Simulation summary

the KRhSe$_{2}$ (10$\bar{1}$0) surface (P$\bar{3}$m1) (t$_{film}$ = 6.6 Å) was studied in DFT (PBEsol), where its electron affinity (EA) equals 4.21 eV.
2H-MoSSe was studied in r2SCAN+D3(BJ), where its harmonic mean of the directional hole effective masses equals 0.799 m0.
Within hybrid DFT (HSE06), an oxygen atom occupying a sulfur lattice site (site 3 of 3) in wurtz-stannite AgCd$_{2}$GaS$_{4}$ (1/16 substitution) (remark: doubtful: the result may have an error that comes from the set-up or the analysis) is found to have a doped-site bond distance d$_{avg}$, averaged over the 4 nearest neighbours of 2.408 Å.
A nitrogen atom occupying a selenium lattice site (site 2 of 4) in ordered ZnS$_{0.5}$Se$_{0.5}$ (Pm) (1/8 substitution) was studied in DFT (r2SCAN), where its length of lattice vector a equals 6.663 Å, its b-axis lattice constant equals 3.838 Å, its cell parameter along the c axis equals 12.68 Å, its doped-site bond distance d$_{avg}$, averaged over the 4 nearest neighbours equals 1.969 Å and its volumetric strain based on volume per atom equals -4.030 %.